* gaseous Sr(OH)⁺, singlet, cation of: hydroxostrontium: ωB97X-D3(BJ) Sr–O interatomic distance 2.033 angstrom
* gaseous Sr(O2CH)2⁻, doublet, anion of: bis(formato)strontium: ωB97X-D3(BJ) central atom–ligand distance d(Sr–O) 2.523 angstrom, minimum O-Sr-O angle 52 °, ∠(O–Sr–O)_max 125 °